Task: estimate the r2SCAN ΔSCF on r2SCAN+rVV10 geometries result for an I atom (bonded to 3 Rh of the surface) of reacted HI (split into I (on Rh) and H (on Rh)) on clean Rh(111) surface (surface coverage 1.01 nm⁻²) (remark: its lab check passed, but had no case like this; other products may be lower).
Answer: core-level I 3d5/2 binding energy (from the Fermi level, calibrated to one measured line) 619.72 eV